{"compound": "HfTaNbC3", "space_group": "P3m1", "system": "-1.2% biaxial strain in the (11-20) plane", "method": "HSE06", "calculated band gap Eg [eV]": 0.0}
{"compound": "rhombohedral NaGdSe2", "space_group": "R-3m, no. 166", "system": "under biaxial strain of -1.6% in the (0001) plane", "method": "HSE06", "remark": "without LO-TO splitting", "highest phonon wavenumber at q = 0 (without LO–TO splitting) [cm-1]": 192}
{"compound": "rhombohedral Be3ZnSeTe3", "space_group": "R3m, no. 160", "method": "DD-RSH-CAM", "calculated band gap Eg [eV]": 2.7}
{"compound": "orthorhombic Al5N2P2As", "space_group": "Imm2, no. 44", "method": "HSE06", "calculated minimum vertical band gap [eV]": 2.449}
{"compound": "cubic Nb3Zn", "space_group": "Pm-3n, no. 223", "method": "WC", "density of states N(E) averaged over approximately EF ± 0.2 eV [states/eV per atom]": 1.389}
{"compound": "tetragonal CsKH2I4", "space_group": "I422, no. 97", "system": "P = 1.5 GPa", "method": "DD-RSH-CAM", "calculated band gap Eg [eV]": 5.8}
{"compound": "tetragonal YZn2Ga2", "space_group": "I4/mmm, no. 139", "system": "P = 1.5 GPa", "method": "PBEsol", "density of states N(E) averaged over approximately EF ± 0.2 eV [states/eV per atom]": 0.243}
{"compound": "tetragonal Cs2KZrOBr5", "space_group": "I4mm, no. 107", "method": "r2SCAN", "remark": "doubtful", "conduction-band effective mass [m_e]": 1.94}